At the HSE06 hybrid DFT level, polar orthorhombic (Pca21) Hf0.5Zr0.5O2 with Gd on 6.25% of the cation sites and compensating vacancies on 1.56% of the O sites (stress-free, one quasi-random Hf15Zr15Gd2O63 cell) (remark: not checked against measurements) shows a lattice constant a of 5.275 Å, a lattice constant b of 5.065 Å and a lattice constant c of 5.105 Å.
At the HSE06 hybrid DFT level, the Re_Ga defect in monoclinic gallium sesquioxide (most stable configuration of each charge state) (remark: not checked against measurements) shows a transition level above valence band (+3/+2) of 1.11 eV, a pressure coefficient of the transition level's height above the valence band (+3/+2) of -10 meV/GPa and a pressure coefficient of the transition level's depth below the conduction band (+3/+2) of 56 meV/GPa.